{"formula": "CSe2", "sg": "P42/mnm", "xc": "optB88-vdW", "elastic constant C33 [GPa]": 9.15, "elastic constant C44 [GPa]": 3.04, "Poisson's ratio (Hill average)": 0.365}
{"formula": "LaScO", "sg": "P4/nmm", "xc": "DFT (PBEsol)", "elastic constant C33 [GPa]": 82.48, "elastic constant C44 [GPa]": 11.79, "Poisson's ratio (Hill average)": 0.329, "longitudinal speed of sound in a polycrystal [km/s]": 4.210, "transverse speed of sound in a polycrystal [km/s]": 2.126, "elastic Debye temperature [K]": 244.2}
{"formula": "LaRuOsSi2", "sg": "I-4m2", "xc": "DFT (PBEsol)", "elastic constant C33 [GPa]": 193.0, "elastic constant C44 [GPa]": 80.21, "Poisson's ratio (Hill average)": 0.262, "longitudinal speed of sound in a polycrystal [km/s]": 5.214, "transverse speed of sound in a polycrystal [km/s]": 2.963, "elastic Debye temperature [K]": 378.2}
{"formula": "Ga3AsBi2", "sg": "P4/mmm", "xc": "DFT (PBEsol)", "elastic constant C33 [GPa]": 69.50, "elastic constant C44 [GPa]": 20.35, "Poisson's ratio (Hill average)": 0.354, "longitudinal speed of sound in a polycrystal [km/s]": 3.119, "transverse speed of sound in a polycrystal [km/s]": 1.482, "elastic Debye temperature [K]": 176.1}
{"formula": "RbK5P2", "sg": "P3m1", "xc": "DFT (PBEsol)", "elastic constant C33 [GPa]": 33.99, "elastic constant C44 [GPa]": 5.59, "Poisson's ratio (Hill average)": 0.305, "longitudinal speed of sound in a polycrystal [km/s]": 3.471, "transverse speed of sound in a polycrystal [km/s]": 1.840, "elastic Debye temperature [K]": 187.7}
{"formula": "Zr2AlC MAX phase", "sg": "P63/mmc", "xc": "HSE06 hybrid DFT", "elastic constant C33 [GPa]": 248.0, "elastic constant C44 [GPa]": 101.4, "Poisson's ratio (Hill average)": 0.192, "longitudinal speed of sound in a polycrystal [km/s]": 7.173, "transverse speed of sound in a polycrystal [km/s]": 4.429, "elastic Debye temperature [K]": 563.1}
{"formula": "Ag2BrI", "sg": "P4/mmm", "case": "using the Na2BrI cell parameters", "xc": "PBEsol+D3", "elastic constant C33 [GPa]": 28.51, "elastic constant C44 [GPa]": 7.01, "Poisson's ratio (Hill average)": 0.354, "longitudinal speed of sound in a polycrystal [km/s]": 2.229, "transverse speed of sound in a polycrystal [km/s]": 1.059, "elastic Debye temperature [K]": 116.3}
{"formula": "Sc2Rh4ZnGe", "sg": "R-3m", "xc": "r2SCAN meta-GGA", "elastic constant C33 [GPa]": 300.7, "elastic constant C44 [GPa]": 80.33, "Poisson's ratio (Hill average)": 0.299, "longitudinal speed of sound in a polycrystal [km/s]": 5.688, "transverse speed of sound in a polycrystal [km/s]": 3.048, "elastic Debye temperature [K]": 413.4}
{"formula": "NiSn8", "sg": "P-62m", "xc": "DFT (PBEsol)", "elastic constant C33 [GPa]": 84.94, "elastic constant C44 [GPa]": 13.79, "Poisson's ratio (Hill average)": 0.399, "longitudinal speed of sound in a polycrystal [km/s]": 3.039, "transverse speed of sound in a polycrystal [km/s]": 1.246, "elastic Debye temperature [K]": 144.3}
{"formula": "AlAsS4", "sg": "I-4", "xc": "HSE06 hybrid DFT", "elastic constant C33 [GPa]": 37.79, "elastic constant C44 [GPa]": 22.75, "Poisson's ratio (Hill average)": 0.221, "longitudinal speed of sound in a polycrystal [km/s]": 3.938, "transverse speed of sound in a polycrystal [km/s]": 2.357, "elastic Debye temperature [K]": 266.8}
{"formula": "BaCaTe2", "sg": "P4/mmm", "xc": "DFT (PBEsol)", "elastic constant C33 [GPa]": 85.22, "elastic constant C44 [GPa]": 12.98, "Poisson's ratio (Hill average)": 0.261, "longitudinal speed of sound in a polycrystal [km/s]": 3.586, "transverse speed of sound in a polycrystal [km/s]": 2.038, "elastic Debye temperature [K]": 202.2}
{"formula": "Ru5Au", "sg": "P4/mmm", "case": "using the Pt5Au cell parameters", "xc": "HSE06 hybrid DFT", "elastic constant C33 [GPa]": 181.6, "elastic constant C44 [GPa]": 59.07, "Poisson's ratio (Hill average)": 0.247, "longitudinal speed of sound in a polycrystal [km/s]": 4.352, "transverse speed of sound in a polycrystal [km/s]": 2.522, "elastic Debye temperature [K]": 333.9}
{"formula": "SnC2Si13", "sg": "P-42m", "xc": "r2SCAN meta-GGA", "elastic constant C33 [GPa]": 178.6, "elastic constant C44 [GPa]": 87.89, "Poisson's ratio (Hill average)": 0.217, "Vickers hardness (empirical estimate) [GPa]": 11.23, "longitudinal speed of sound in a polycrystal [km/s]": 8.369, "transverse speed of sound in a polycrystal [km/s]": 5.032}
{"formula": "Ti6RuRh", "sg": "I4/mmm", "xc": "r2SCAN meta-GGA", "elastic constant C33 [GPa]": 202.8, "elastic constant C44 [GPa]": 79.05, "Poisson's ratio (Hill average)": 0.300, "longitudinal speed of sound in a polycrystal [km/s]": 6.141, "transverse speed of sound in a polycrystal [km/s]": 3.281, "elastic Debye temperature [K]": 435.3}
{"formula": "SnGeO4", "sg": "I-4", "xc": "r2SCAN meta-GGA", "elastic constant C33 [GPa]": 28.87, "elastic constant C44 [GPa]": 11.18, "longitudinal speed of sound in a polycrystal [km/s]": 3.083, "transverse speed of sound in a polycrystal [km/s]": 1.729, "elastic Debye temperature [K]": 215.2}
{"formula": "Sn5Si3", "sg": "P-4m2", "xc": "r2SCAN meta-GGA", "elastic constant C33 [GPa]": 88.12, "elastic constant C44 [GPa]": 39.57, "Poisson's ratio (Hill average)": 0.262, "Vickers hardness (empirical estimate) [GPa]": 4.851, "longitudinal speed of sound in a polycrystal [km/s]": 4.520, "transverse speed of sound in a polycrystal [km/s]": 2.568}
{"formula": "GeCO4", "sg": "I-4", "xc": "r2SCAN meta-GGA", "elastic constant C33 [GPa]": 110.0, "elastic constant C44 [GPa]": 52.43, "Poisson's ratio (Hill average)": 0.245, "longitudinal speed of sound in a polycrystal [km/s]": 5.659, "transverse speed of sound in a polycrystal [km/s]": 3.287, "elastic Debye temperature [K]": 488.4}
{"formula": "Nb4Ni3", "sg": "P6/mmm", "case": "on the lattice of Nb4Au3", "xc": "r2SCAN meta-GGA", "elastic constant C33 [GPa]": 210.8, "elastic constant C44 [GPa]": 52.43, "Poisson's ratio (Hill average)": 0.178, "longitudinal speed of sound in a polycrystal [km/s]": 4.657, "transverse speed of sound in a polycrystal [km/s]": 2.916, "elastic Debye temperature [K]": 365.9}
{"formula": "CsLuZnF6", "sg": "P312", "xc": "DFT (PBEsol)", "elastic constant C33 [GPa]": 33.94, "elastic constant C44 [GPa]": 10.97, "Poisson's ratio (Hill average)": 0.331, "longitudinal speed of sound in a polycrystal [km/s]": 3.228, "transverse speed of sound in a polycrystal [km/s]": 1.623, "elastic Debye temperature [K]": 201.3}
{"formula": "SrHfTeO6", "sg": "P312", "case": "using the SrPtTeO6 cell parameters", "xc": "r2SCAN meta-GGA", "elastic constant C33 [GPa]": 118.9, "elastic constant C44 [GPa]": 43.84, "Poisson's ratio (Hill average)": 0.327, "longitudinal speed of sound in a polycrystal [km/s]": 5.311, "transverse speed of sound in a polycrystal [km/s]": 2.694, "elastic Debye temperature [K]": 370.7}
{"formula": "ZrTiC2", "sg": "P-3m1", "xc": "DFT (PBEsol)", "elastic constant C33 [GPa]": 455.0, "elastic constant C44 [GPa]": 181.8, "Poisson's ratio (Hill average)": 0.219, "longitudinal speed of sound in a polycrystal [km/s]": 8.900, "transverse speed of sound in a polycrystal [km/s]": 5.336, "elastic Debye temperature [K]": 782.6}
{"formula": "Sc4RuPd2Zn", "sg": "R-3m", "xc": "r2SCAN meta-GGA", "elastic constant C33 [GPa]": 179.7, "elastic constant C44 [GPa]": 49.59, "Poisson's ratio (Hill average)": 0.317, "longitudinal speed of sound in a polycrystal [km/s]": 5.205, "transverse speed of sound in a polycrystal [km/s]": 2.696, "elastic Debye temperature [K]": 345.4}
{"formula": "Sc8Si", "sg": "I4/mmm", "case": "on the lattice of Hf8Si", "xc": "r2SCAN meta-GGA", "elastic constant C33 [GPa]": 98.20, "elastic constant C44 [GPa]": 45.05, "Poisson's ratio (Hill average)": 0.330, "longitudinal speed of sound in a polycrystal [km/s]": 5.962, "transverse speed of sound in a polycrystal [km/s]": 3.001, "elastic Debye temperature [K]": 363.7}
{"formula": "Ti2N2Te", "sg": "P-3m1", "xc": "r2SCAN meta-GGA", "elastic constant C33 [GPa]": 179.3, "elastic constant C44 [GPa]": 69.89, "Poisson's ratio (Hill average)": 0.289, "longitudinal speed of sound in a polycrystal [km/s]": 6.032, "transverse speed of sound in a polycrystal [km/s]": 3.283, "elastic Debye temperature [K]": 449.1}